Ca2MnRuO6 (P21/c) | r²SCAN+U | magnetic moment 0.1 μB per atom